Calculated properties

PBEsol run on spinel zinc orthostannate, neutral vacant Zn site (Va_Zn), 28 atoms/cell finished: total magnetization of the cell = 1.999 Bohr magnetons, highest spin moment of any atom = 0.146 Bohr magnetons
PBEsol+D3 run on Al₄GaAs₄Sb (Cm), neutral vacant Al site (Va_Al) (site 2 of 4), 30 atoms/cell (remark: doubtful) finished: total magnetization of the cell = 0.274 Bohr magnetons, highest spin moment of any atom = 0.032 Bohr magnetons
HSE06 run on titanium dioxide, slab model of the (100) surface, around 9 Å in thickness finished: computed bandgap = 3.91 eV
LDA run on Ga₃InSb₄ (112̄0) (R3m), thickness t = 8.9 Å (remark: doubtful: it includes the strain energy of another functional's geometry) finished: surface energy γ = 0.58 J m-2
r2SCAN run on Ge₁₁Si₃ (P1), Sb dopant on a Ge site (Sb_Ge) (site 6 of 11), 1 in every 22 substituted (remark: doubtful) finished: ΔE_sub = 1.04 eV
rSCAN run on BiLiMg (F4̄3m) finished: average Fermi velocity = 6.288 10⁵ m/s
PET-OMAD-S (machine-learned potential) run on SnGeTe₂ (Pm) finished: enthalpy of mixing ΔH_mix from the R3m end members GeTe and SnTe = 22.43 meV per atom
MACE-MPA-0 (machine-learned potential) run on CaSrC₂O₆ (R3̄) finished: incompressibility = 68 GPa
LDA run on ScInGa2O6 (R3) finished: volume = 10.5 Å³ per atom
PBE run on Zn₂SSe (P3m1), neutral vacant Se site (Va_Se), (0001)-oriented, in-plane biaxial strain of -3%, supercell size 36 atoms finished: computed largest eigenvalue gap in the neighborhood of the Fermi level = 1.738 eV, computed energy gap between occupied and unoccupied states = 1.738 eV
MACE-MPA-0 (machine-learned potential) run on Zr₂Hf₄LuY (Pmm2) finished: enthalpy of mixing ΔH_mix from the P6̄m2 end members LuHf₂Zr and YHf₂Zr = 0.845 meV per atom
PBEsol run on WVN₂ (Pmm2) finished: electronic density of states near the Fermi level (within about 0.4 eV) = 0.450 states/eV per atom
LDA run on LaGeSn (I-4m2), (100) surface, 6.5 Å film finished: work function φ = 3.37 eV
MACE-MPA-0 (machine-learned potential) run on HfSnO4 (P21/m), (010) surface, 5.2 Å film finished: surface energy γ = 1.51 J m-2
WC run on rock-salt zirconium nitride (1 1 0), thickness t = 9.7 Å finished: electronic density of states near the Fermi level (within about 0.2 eV) = 0.343 states/eV per atom
PBE run on beta-RuP4 (P-1), (001) surface, 4.6 Å film (remark: doubtful: it includes the strain energy of another functional's geometry) finished: surface energy γ = 1.37 J m-2